{"formula": "orthorhombic AlSnO(BO3)", "sg": "Pnma", "case": "temperature: 300, mass of: Sn, mass: 207.2", "xc": "Boltzmann equation in r2SCAN, with Sn's mass set to 207.2", "average lattice thermal conductivity at 300 K (BTE, r2SCAN) with the atomic mass of one element changed [W/(m K)]": 6.95, "largest eigenvalue of κ_lat (r2SCAN, phonon BTE, T = 300 K, one element's mass altered) [W/(m K)]": 8.91, "κ_lat along the lowest-conductivity axis (T = 300 K, BTE, r²SCAN, mass of one atomic species changed) [W/(m K)]": 5.63, "ratio of κ_ph along the most conductive direction to that along the least conductive at 300 K with one element assigned a different mass (Boltzmann transport, r²SCAN meta-GGA)": 1.58, "mean phonon thermal conductivity of the isotopically pure crystal at 300 K from the Boltzmann transport equation in r2SCAN, with the mass of one element altered [W/(m K)]": 7.19, "mean phonon Γ/ω at 300 K (r2SCAN BTE, atomic mass of one species altered) [%]": 1.3}
{"formula": "KCl2F", "sg": "P-6m2", "xc": "HSE", "calculated minimum direct energy gap [eV]": 4.33, "ρ_calc [g/cm³]": 1.80, "formation energy ΔE_cp relative to the most competing phases [meV/atom]": 22}
{"formula": "tetragonal SrIr2Ge2", "sg": "I4/mmm", "xc": "r²SCAN", "ρ_calc [g/cm³]": 10.77, "formation energy ΔE_cp relative to the most competing phases [meV/atom]": -108, "cohesive energy of the solid [eV/atom]": 5.48, "density of states at the Fermi energy [per eV per atom]": 0.23}
{"formula": "tetragonal Ba2SrHg2", "sg": "P4/mbm", "xc": "r2SCAN+rVV10", "mean atomic volume [Å^3/atom]": 39.4}